Calculated properties

When the (001) MoSi2-type Hf<sub>2</sub>Cu surface (5.6 Å film) is calculated with GGA-PBE, the density of states within about 0.2 eV of the Fermi energy is 2.328 states/eV per atom.

When a (111) thin film of cobalt (Co) (about 8 Å thick, with Fe for the outermost Co) is calculated with PW91, the density of states within about 0.2 eV of the Fermi energy is 1.241 states/eV per atom, the spin polarization ratio near the Fermi energy is -50.35 % and the largest local magnetic moment (spin contribution) is 2.356 μ_B.

We ran DFT-LDA on the (111) fluorite-type cobalt disilicide surface [Fm-3m] (15.3 Å film) and found that its density of states within about 0.2 eV of the Fermi energy is 0.458 states/eV per atom.

We ran DFT-LDA on a (10-11) slab of PdCo<sub>2</sub>Si<sub>6</sub> (palladium cobalt silicide) [P-3m1] (12.4 Å film) and found that its density of states within about 0.2 eV of the Fermi energy is 0.352 states/eV per atom.